Simulation summary

Calculations on Co2TaAl in No. 225 with DFT (r2SCAN) yield an average volume per atom of 13.0 A^3/atom. With DFT (r2SCAN), we obtain for La3SmN4 in No. 13 an average volume per atom of 18.0 A^3/atom. With r²SCAN+U, we obtain for BiMnNbO5 in No. 2 an average volume per atom of 15.3 A^3/atom. With r²SCAN+rVV10, we obtain for Bi3Sb in R3m an average volume per atom of 34.3 A^3/atom.